Computed values

NbVW [P-3m1], [0001], [1-100] shear strain component = +3.6% by r²SCAN => mean nearest-neighbour (NN) spacing 2.681 Å, minimum first-shell distance around Nb 2.665 Å, longest Nb bond length in the first coordination shell 3.216 Å
Hf3ZrO8 [P2/m] by GGA-PBEsol => polarization-averaged long-wavelength refractive index 2.197
Zn4Hg2Se2TeS3 [C2] by r²SCAN => speed of sound (shear waves, polycrystal) 1.964 km/s, θD^el 227.2 K
In7N2P4As [R3m], -1.5% uniaxial deformation along [11-20] by GGA-PBEsol => atomic volume 22.6 A^3/atom
Ba5SrS2Se4 [C2/m] by r²SCAN => average distance between Ba and its 6 nearest neighbours 3.273 Å, average distance between Sr and its 6 nearest neighbours 3.190 Å
AgZnAsO4 [I-4], +1.5% biaxial strain in the (001) plane, other dimensions held by r²SCAN => mean nearest-neighbour (NN) spacing 1.838 Å
TaMo4 [I4/mmm] by GGA-PBEsol (remark: doubtful: it relaxed to a cell whose proportions differ from the given one's by over 8%) => DOS near EF (about ±0.4 eV) 0.504 states/eV per atom
CaCoOS [Cmc21] by HISS => net spin moment 0.00 μB/atom